Simulation summary

Formula  Case  Functional  Remark  Result
the reaction RhF6* → RhF5* + F* on Rh(111) precovered with 5.0 C2H5 per nm²  1.01 nm² cell  harmonic transition-state theory on rev-vdW-DF2  this method missed its lab check on clean surfaces' barriers; any barrier to entering the layer is left out; may be too fast, as any rise to the separated fragments isn't counted  log10 of the reactive sticking coefficient at 300 °C, neglecting site blocking by the layer 0.0
AlN(0001) with 0.75 ML OH and 0.25 ML H2O together capping every top Al atom  Hf atom (bonded to 4 N, and to O of the surface) of intact adsorbed Hf(NMe2)4, surface coverage 1.00 nm⁻²  r2SCAN on r2SCAN+rVV10 geometries  the slab has an unscreened polarization field; the surface is metastable, as it has a lower form; at best metastable, as a reacted form is lower  ground-state Bader charge of Hf 2.39 e; Hf Bader charge (core-hole state, incl. hole charge) 2.38 e; number of electrons gained by the adsorbate on core-hole formation from Bader analysis, which overestimates the charge transfer 0.15